Task: estimate the r2SCAN result for hexagonal Y3Pd13B2 (space group P6/mmm).
Answer: real permittivity ε′ at 633 nm -6.2 and optical dielectric constant (imaginary part, 633 nm) 19

Task: estimate the r2SCAN result for La2NiPd3Ge4 (space group P-4m2).
Answer: real permittivity ε′ at 633 nm -2.6 and optical dielectric constant (imaginary part, 633 nm) 13

Task: estimate the r2SCAN result for ScMg3Ag4 (space group P4/mmm).
Answer: real permittivity ε′ at 633 nm -8.5 and optical dielectric constant (imaginary part, 633 nm) 16

Q: What does r2SCAN give for Zr2Ir3Ge (space group R-3m)?
A: The real permittivity ε′ at 633 nm is 0.92 and the optical dielectric constant (imaginary part, 633 nm) is 22.

Q: What does r2SCAN give for tetragonal ScRh2Ga (space group P4/mmm)?
A: The real permittivity ε′ at 633 nm is 4.5 and the optical dielectric constant (imaginary part, 633 nm) is 20.

Q: What does r2SCAN give for CaRh2Al2 (space group P4/nmm)?
A: The real permittivity ε′ at 633 nm is -8.5 and the optical dielectric constant (imaginary part, 633 nm) is 19.

Q: What does r2SCAN give for Hf3PtN (space group Cmcm)?
A: The real permittivity ε′ at 633 nm is -0.77 and the optical dielectric constant (imaginary part, 633 nm) is 18.

Q: What does r2SCAN give for CeNiAl (space group P-62m)?
A: The real permittivity ε′ at 633 nm is 1.7 and the optical dielectric constant (imaginary part, 633 nm) is 21.

Task: estimate the r2SCAN result for MnIrPtAl (space group I-4m2).
Answer: real permittivity ε′ at 633 nm 9.6 and optical dielectric constant (imaginary part, 633 nm) 32

Q: What does r2SCAN give for Sr2PtSn2 (space group C2/m)?
A: The real permittivity ε′ at 633 nm is 3.7 and the optical dielectric constant (imaginary part, 633 nm) is 13.

Task: estimate the r2SCAN+rVV10 result for trigonal Cs3Tl2MgBr9 (space group P-3m1).
Answer: real permittivity ε′ at 633 nm 4.1 and optical dielectric constant (imaginary part, 633 nm) 1.6

Q: What does r2SCAN give for Cu6SnWS8 (space group P-4m2)?
A: The real permittivity ε′ at 633 nm is 5.9 and the optical dielectric constant (imaginary part, 633 nm) is 10.

Q: What does r2SCAN give for orthorhombic LaPt3Al2 (space group Cmcm)?
A: The real permittivity ε′ at 633 nm is -3.6 and the optical dielectric constant (imaginary part, 633 nm) is 17.

Task: estimate the r2SCAN result for tetragonal FeCo2Ni (space group I-4m2).
Answer: real permittivity ε′ at 633 nm -7.4 and optical dielectric constant (imaginary part, 633 nm) 26

Q: What does r2SCAN give for hexagonal Pu5Pt3 (space group P6_3/mcm)?
A: The real permittivity ε′ at 633 nm is -2.2 and the optical dielectric constant (imaginary part, 633 nm) is 26.

Q: What does r2SCAN give for orthorhombic PdPt2Cu (space group Imma)?
A: The real permittivity ε′ at 633 nm is -18 and the optical dielectric constant (imaginary part, 633 nm) is 18.

Q: What does r2SCAN give for tetragonal Cu2ZnAlSe4 (space group I-42m)?
A: The real permittivity ε′ at 633 nm is 3.8 and the optical dielectric constant (imaginary part, 633 nm) is 1.2.

Task: estimate the r2SCAN result for CaIr2Al5 (space group Immm).
Answer: real permittivity ε′ at 633 nm -5.6 and optical dielectric constant (imaginary part, 633 nm) 13

Task: estimate the r2SCAN result for orthorhombic Sr4Zn3In (space group Pmm2).
Answer: real permittivity ε′ at 633 nm -5.4 and optical dielectric constant (imaginary part, 633 nm) 6.7

Task: estimate the r2SCAN result for rhombohedral Y3ScZn4 (space group R-3m).
Answer: real permittivity ε′ at 633 nm 2.1 and optical dielectric constant (imaginary part, 633 nm) 18

Task: estimate the r2SCAN result for monoclinic RhPt5B3 (space group C2/m).
Answer: real permittivity ε′ at 633 nm 0.37 and optical dielectric constant (imaginary part, 633 nm) 15

Q: What does r2SCAN give for Sc3Mg2Ag4 (space group P-3m1)?
A: The real permittivity ε′ at 633 nm is -5.3 and the optical dielectric constant (imaginary part, 633 nm) is 12.

Q: What does r2SCAN give for Li4RhPdTl2 (space group P-4m2)?
A: The real permittivity ε′ at 633 nm is -9.2 and the optical dielectric constant (imaginary part, 633 nm) is 9.3.

Q: What does r2SCAN give for tetragonal ordered BaMg2Ga1.5Al0.5 (space group P-4m2)?
A: The real permittivity ε′ at 633 nm is 0.79 and the optical dielectric constant (imaginary part, 633 nm) is 14.

Q: What does r2SCAN give for cubic Y4Rh7Sn6 (space group Im-3m)?
A: The real permittivity ε′ at 633 nm is -1.3 and the optical dielectric constant (imaginary part, 633 nm) is 26.

Q: What does r2SCAN give for orthorhombic Ca3Ge5 (space group Cmcm)?
A: The real permittivity ε′ at 633 nm is 8.5 and the optical dielectric constant (imaginary part, 633 nm) is 18.

Q: What does r2SCAN give for tetragonal ordered LaPt2Ge1.5Si0.5 (space group P-4m2)?
A: The real permittivity ε′ at 633 nm is -2.1 and the optical dielectric constant (imaginary part, 633 nm) is 13.

Q: What does r2SCAN give for orthorhombic Ca7Pd2Ag2 (space group Imm2)?
A: The real permittivity ε′ at 633 nm is -9.5 and the optical dielectric constant (imaginary part, 633 nm) is 6.9.

Q: What does r2SCAN give for tetragonal Hf2ZrPd3 (space group P4/mmm)?
A: The real permittivity ε′ at 633 nm is -9.0 and the optical dielectric constant (imaginary part, 633 nm) is 12.

Task: estimate the r2SCAN result for orthorhombic Sr2In3 (space group Cmce).
Answer: real permittivity ε′ at 633 nm -5.0 and optical dielectric constant (imaginary part, 633 nm) 18

Task: estimate the r2SCAN result for hexagonal Zr3RhPt2Zn3 (space group P-62m).
Answer: real permittivity ε′ at 633 nm 7.9 and optical dielectric constant (imaginary part, 633 nm) 21

Q: What does r2SCAN give for tetragonal ZrNiPd2 (space group P4/mmm)?
A: The real permittivity ε′ at 633 nm is 16 and the optical dielectric constant (imaginary part, 633 nm) is 56.